PBEsol ΔSCF on r2SCAN+rVV10 geometries gives a C atom (in C12H10Co2O6; bonded to 3 C and Co) of reacted dicobalt hexacarbonyl tert-butylacetylene (rearranged) on clean monoclinic HfO2(-111) surface (coverage = 0.76/nm2) (remark: not checked against measurements; other products may be lower; less sure, as electrons probably drifted into a level that the hole pulls down) a core-level C 1s binding-energy shift (relative to C bonded to 2 C and 2 Co in gaseous CCTBA) of -0.02 eV.
r2SCAN ΔSCF on r2SCAN+rVV10 geometries gives a C atom (in a molecule with no bond to the surface; bonded to 3 F and C; one of 2 alike) of intact adsorbed hexafluoroacetylacetone (enol) on amorphous SiO2 with 4.1 OH groups/nm² (coverage = 0.69/nm2) (remark: not checked against measurements; one small patch, and a learned potential made the glass; the surface is metastable, as it has a lower form) a carbon 1s core-level shift relative to C bonded to 3 F and C in hexafluoroacetylacetone vapour, averaged over 2 such atoms of -0.53 eV, an initial-state part of the C 1s shift (relative to C bonded to 3 F and C in gaseous Hhfac, a mean over 2 such atoms) of 0.04 eV and a final-state (screening) part of the C 1s shift (relative to C bonded to 3 F and C in gaseous Hhfac, a mean over 2 such atoms) of -0.57 eV.